crystal & system & theory & shortest P–Mo interatomic distance [Å] & q_Bader(P solute) [e] & change in grain boundary normal expansion with respect to the clean boundary [Å] \\
\hline
P at the Σ3 (112)[1-10] twin (coherent, symmetric tilt) in bcc Mo & sitting substitutionally on Mo positions, solute excess counted as 2.74 solute atoms per nm² & DFT (r2SCAN) & 2.55 & -1.05 & -0.10 \\